Formula & Symmetry & System & Method & Remark & Result \\
\hline
amorphous Al2O3 with 7.2 OH per nm² & - & C atom (bonded to 3 H and N; one of 6 alike) of intact adsorbed ZrCp(NMe2)3, coverage 0.45 per nm² & HSE06 ΔSCF on r2SCAN+rVV10 geometries & its lab check passed, but had no case like this; one small patch, and a learned potential made the glass; the surface is metastable, as it has a lower form; at best metastable, as a reacted form is lower; a bond of the surface opens & EB(C 1s) (adsorbate-free surface E_vac = 0, calibrated to one experimental line) 290.85 eV \\
layered hexagonal (held flat) Al0.75Sc0.25N with Mg on 8.33% of the cation sites and Hf on 8.33% of the cation sites & - & stress-free, one quasi-random Al28Sc12Hf4Mg4N48 cell & DFT (LDA) & not checked against measurements & a lattice parameter 3.433 angstrom; cell parameter c 4.271 angstrom \\
gaseous SeCl(NH2) & - & name: amidochloroselenium & G0W0@ωB97X-D3(BJ)//ωB97X-D3(BJ) & - & BE of occupied level 7 (levels counted from the highest, degeneracies grouped) 17.9 eV \\
amorphous In-Ga-Zn-O (In:Ga:Zn = 1:2:1) & - & O atom (bonded to 2 Ga and 2 Zn; 3.58 Å from the defect) at an O vacancy holding one H (charge -1; as H on metal; the missing O was bonded to 2 Ga and 1 Zn; nearest metals Ga at 1.4 Å, Ga at 2.1 Å, Zn at 2.6 Å, Ga at 2.9 Å and Ga at 3.1 Å) & DFT (r2SCAN) & not checked against measurements; a learned potential made the glass; it may ionize in a larger cell; metals trap two of the electrons, and in HSE06 such forms are almost never as stable as charge +1; without the cell's charged background, about 0.2 eV higher per unit of positive charge; with the core hole its sign may differ & O 1s binding energy shift without final-state effects, relative to the O average in the defect-free film 0.35 eV; initial-state O 1s core-level binding energy shift relative to the same atom in the defect-free structure -0.45 eV \\
bare WC(0001), ending in W & - & ordered monolayer of the phosphonic acid C6H7O3P (R-PO(OH)2 → RPO3H* + ½ H2, R = phenyl), 4.55 molecules per nm², 2 per cell & optB88-vdW on rev-vdW-DF2 geometries & this kind of calculation missed its lab check; such changes were mostly too negative; noisy by about 0.05 eV & work-function modification Δϕ due to the coating -2.90 eV \\
diffusion of the interstitial B along the (112)[1-10] symmetric tilt grain boundary in C11b MoSi2 & - & - & DFT (r2SCAN) & not checked against measurements; a path might leave an antisite behind & migration barrier along [11̄0] 2.51 eV; migration barrier along [111̄] 1.70 eV; minimum migration barrier over directions, relative to the bulk value -0.45 eV; migration barrier in the easiest direction minus the bulk's, plus the segregation energy -1.79 eV \\
Ga3AlP4 & P-43m & Ta on Al's site, an ordered alloy & hybrid DFT (HSE06) & - & minimum Ta–P interatomic distance in charge state +1 2.41 angstrom; magnitude of the Ta displacement from its lattice site for defect charge +1 0.01 angstrom; minimum Ta–P interatomic distance in charge state 0 2.43 angstrom; magnitude of the Ta displacement from its lattice site for defect charge 0 0.01 angstrom \\
the aqueous cleavage of the W-O bond of WO2(OH)-OWO2OH (a cluster model of WO3) by F⁻ & - & 6 further explicit waters, etchant at 1 mol/L, a path on which the metal first binds the new group & ωB97M-V/SMD//B3LYP-D4 & this method missed its lab check; includes the metal's uptake of water; the metal may hold too few waters; forms with a further bridge, which can be much lower, were left out & free energy of the pre-reaction complex with respect to the isolated reactants at 25 °C -78.0 kJ mol⁻¹; ΔG_TS1 relative to the sum of the isolated reactants (W–F bond making, T = 25 °C) -55.3 kJ mol⁻¹; ΔG(INT) relative to isolated reactants (bond unbroken, new metal-bound group other than H₂O, T = 25 °C) -103.5 kJ mol⁻¹; free energy of the second transition state (W–O bond breaking) relative to the isolated reactants at 25 °C -57.5 kJ mol⁻¹; free energy of the product complex with respect to the isolated reactants at 25 °C -74.2 kJ mol⁻¹ \\
non-crystalline Ga-Zn oxide of metal composition Ga:Zn = 1:1 & - & O atom (bonded to 1 Ga and 2 Zn at 1.81 to 1.93 Å), defect-free, quenched sample 4 & DFT (r2SCAN) & such values missed their lab check; a learned potential made the glass & ¹⁷O C_Q 5.00 MHz; quadrupolar asymmetry parameter ηQ 0.53 \\
slab model of the orthorhombic Pca21 HfO₂ (100) surface (free-standing, 6 cation layers) & - & polar axis c, 1×2 cell, bare, doped with 1 N for O and 1 F for O per 51 Å² cell, dopants in the second cation layer & r2SCAN+rVV10 & not checked against measurements; the doped film is only metastable; the k-mesh can miss a band edge & IP (surface near the dopants) 7.25 eV; ionization energy I of the face farther from the dopants 7.67 eV; EA (surface nearest the dopants) 3.33 eV; electron affinity (EA) at the face farther from the dopants 3.75 eV; theoretical E_gap (counting any surface states) 3.92 eV \\
near-interface Si dangling bond with three C back-bonds at SiO₂/4H-SiC(11̄00) & - & 0.2 Å into the 4H-SiC from interface 1, total charge 0, reaction: Si• + H2O → Si-OH + H & r2SCAN+rVV10 & one path at one site in one model; not checked against measurements & relative energy of the initial state (zero: separated neutral dangling bond and H₂O gas molecule) -0.58 eV; transition-state energy relative to the isolated neutral dangling bond and gas-phase H₂O 0.44 eV \\
bare hexagonal La2O3(0001) & - & surface O atom (bonded to 3 La, and to B of the adsorbate; 0.1 Å above the adsorbate-free surface's top heavy atom) beside reacted B2H6 (rearranged), coverage 0.83 per nm² & r2SCAN ΔSCF on r2SCAN+rVV10 geometries & its lab check passed, but had no case like this; other products may be lower; a little less sure, as it converged slowly & EB(O 1s) (adsorbate-free surface E_vac = 0, calibrated to one experimental line) 534.91 eV \\
Al(iPr-amd)Cl₂* → AlCl₂* + iPr-amd* on NiAl(100) (Al-terminated) & - & iPr-amd: N,N'-diisopropylacetamidinate & rev-vdW-DF2 & the barrier may be far too high, as the path may not begin at the reactant's lowest pose & Al-N bond length in the transition state (breaking bond) 2.54 angstrom; ν_imag of the transition state (magnitude, slab frozen) 84 cm^-1; q_Bader(ads) at the TS -1.82 e; ZPE correction to Ea,fwd 0.05 eV \\
wurtzite aluminium nitride & P6₃mc & P atom occupying a N lattice site (P(N)), net spin 1 μB at charge +1 and 0 μB at charge 0 & hybrid DFT (HSE06) & such values missed their lab check & reorganization energy in charge state +1, from the optimized geometry of charge state 0 0.68 eV; S (q = +1, from the q = 0 geometry) 13; effective phonon frequency ħΩ for charge state +1 in the +1/0 configuration coordinate diagram 42 meV; reorganization energy in charge state 0, from the optimized geometry of charge state +1 0.83 eV; S (q = 0, from the q = +1 geometry) 14; effective phonon frequency ħΩ for charge state 0 in the +1/0 configuration coordinate diagram 53 meV \\
gas-phase dissociation IrCp(PH3) → Ir(PH3) + Cp & - & - & CCSD(T)//ωB97X-D3(BJ) & not checked against measurements & bond cleavage energy at 0 K 3.26 eV \\
amorphous In-Ga-Zn-O (In:Ga:Zn = 3:2:1) & - & O atom (bonded to 3 In and 1 Ga; 3.06 Å from the defect) at an O vacancy holding one H (charge +1; as H on metal; the missing O was bonded to 1 In, 1 Ga and 2 Zn; nearest metals In at 2.0 Å, Zn at 2.1 Å, Zn at 2.3 Å, Ga at 2.5 Å and In at 3.6 Å) & HSE06 on r2SCAN geometries & such values missed their lab check; a learned potential made the glass; includes a lasting rearrangement of the glass & ¹⁷O C_Q 3.11 MHz \\
antiparallel bilayer of H-WTe2 on GaS in AbbA CbC stacking & - & sites lettered from the bottom, anions in capitals, strained to a common lattice & rev-vdW-DF2 & not checked against measurements & valence-band maximum (VBM) vs. vacuum above the slab -4.947 eV; EC − E_vac,top -3.945 eV \\
non-crystalline Ga-Zn oxide of metal composition Ga:Zn = 2:1 & - & O atom (bonded to 2 Ga and 1 Zn; to 1 Ga and 2 Zn without the defect; 3.42 Å from the defect) at interstitial H (charge +1; as a hydroxyl; nearest metals Ga at 2.3 Å, Ga at 2.6 Å, Ga at 2.7 Å, Ga at 3.1 Å and Ga at 3.3 Å) & LAK on r2SCAN geometries & such values missed their lab check; a learned potential made the glass; includes a lasting rearrangement of the glass & ¹⁷O C_Q 5.80 MHz \\
H interstitial in amorphous In-Ga-Zn-O (In:Ga:Zn = 1:1:2) & - & Fermi level at the conduction band minimum, against ½H2 & HSE06 (relaxed in HSE06) & a learned potential made the glass; the activation energy is too high, to judge by measurements & standard deviation over samples of the lowest formation energy plus long-range migration barrier, charge +1 0.09 eV \\
clean TiN(100) surface & - & one impact of a neutral 35 eV Ar atom, incident along the normal, aimed at a point 0.1 Å from the middle of the widest gap between the top atoms, on a line that passes 1.40 Å from N at the top and 1.58 Å from N at the top, slab at 0 K, at the moment of the greatest force on the projectile & r2SCAN molecular dynamics & one trajectory, not a mean & projectile force F_proj 26.2 eV/Å; projectile distance to the closest titanium atom 1.76 angstrom; projectile depth d below the host's uppermost atom (d < 0 above it) -0.73 angstrom; kinetic energy E_kin of the bombarding particle 14.38 eV \\
hydroxylated anatase TiO2(001), with 4.7 terminal OH per nm² & - & F atom (bonded to B; one of 3 alike) of intact adsorbed BF3, coverage 0.78 per nm² & r2SCAN+rVV10 & the real surface's full reconstruction is left out & interatomic distance between bonded F and B atoms 1.38 angstrom; height above the topmost non-hydrogen atom of the adsorbate-free surface 2.0 angstrom \\
gas-phase dissociative electron attachment e⁻ + W(CO)5(py) → W(CO)4(py)⁻ + CO & - & py: pyridine & PBE0-D3(BJ)//ωB97X-D3(BJ) & not checked against measurements & thermochemical threshold at 0 K 0.21 eV \\
hydroxylated bixbyite Y₂O₃(111) (3.1 bridging OH nm⁻²) after exchange of 2.1 OH nm⁻² for Br & - & 1.94 nm² cell & r2SCAN+rVV10 & - & vacuum level offset between the modified and unmodified surfaces (modified minus unmodified), referenced to the bulk-like region of the slab 1.42 eV \\
β-Si₃N₄(0001) surface with 6.0 NH₂/nm² and 6.0 NH/nm² & - & reaction N-H* + Zr(OMe)4 → N-Zr(OMe)3* + MeOH (first ligand exchange), 1.50 nm² cell & rev-vdW-DF2//r2SCAN+rVV10 & r2SCAN+rVV10 missed its lab check on barriers & activation energy from the adsorbed state 0.72 eV; ΔE‡ relative to separated reactants -0.27 eV; backward activation energy from the adsorbed product complex 0.27 eV \\